First-principles data

Q: What does PBEsol on HSE06 geometries give for La on Zr's site next to Ti on Hf's site in HfZrO4 (Pc) (polar orthorhombic phase, Hf and Zr in alternate (001) planes, charge 0, spin 1/2, about C1 symmetry, nucleus: Ti with 7 O at 1.82 to 2.59 Å, part of the defect, 2.59 Å from the atom with the most spin) (remark: a lower, rearranged state exists)?
A: The N↑ − N↓ in the atom's Voronoi cell is -0.016 electrons.